Computed values

hybrid DFT (HSE06) predicts that a defect pair of a C-on-O substitution and a Nb-on-Hf substitution (C<sub>O</sub>–Nb<sub>Hf</sub>) in monoclinic hafnium dioxide (space group P2<sub>1</sub>/c) (charge 0, spin 1/2, on the O site with 4 Hf at a mean 2.20 Å, about C1 symmetry, nucleus: Hf with 6 O at 2.03 to 2.25 Å and 1 C at 2.37 Å, 2.37 Å from the atom with the most spin) (remark: this charge is never the stable one) has a ∫(ρ↑ − ρ↓) dV over the atom's Voronoi cell of 0.067 electrons, a s-orbital spin population in the atom's PAW sphere of 0.002 electrons, a p-projected spin magnetization within the atom's PAW sphere of 0.007 electrons and a d-orbital spin population in the atom's PAW sphere of 0.049 electrons.

r²SCAN on HSE06 geometries gives a defect pair of a La-on-Zr substitution and the H interstitial (La<sub>Zr</sub>–H<sub>i</sub>) in HZO (HfZrO<sub>4</sub>) (space group Pc) (polar orthorhombic phase, Hf and Zr in alternate (001) planes, charge +1, spin 1/2, about C1 symmetry, nucleus: Hf with 7 O at 2.01 to 2.28 Å, 4.01 Å from the atom with the most spin) (remark: a lower, rearranged state exists) a ∫(ρ↑ − ρ↓) dV over the atom's Voronoi cell of 0.006 electrons.

r²SCAN on HSE06 geometries predicts that Mg on Si's site next to P on Si's site in 4H-SiC (space group P63mc) (4H polytype, charge +1, spin 1, on the quasi-cubic site of Si and the quasi-cubic site of Si, about C1 symmetry, nucleus: Si with 4 C at 1.85 to 1.88 Å, 1.85 Å from the atom with the most spin) has a ∫(ρ↑ − ρ↓) dV over the atom's Voronoi cell of 0.000 electrons.

hybrid DFT (HSE06) gives a defect pair of substitutional Au and substitutional Te (Au<sub>Si</sub>–Te<sub>Si</sub>) in silicon (Si) (charge 0, spin 1/2, about Cs symmetry, nucleus: Si with 3 Si at 2.32 Å and 1 Au at 2.35 Å, 2.35 Å from the atom with the most spin) a ∫(ρ↑ − ρ↓) dV over the atom's Voronoi cell of 0.012 electrons, a s-orbital spin population in the atom's PAW sphere of -0.002 electrons, a p-projected spin magnetization within the atom's PAW sphere of -0.004 electrons and a d-orbital spin population in the atom's PAW sphere of 0.005 electrons.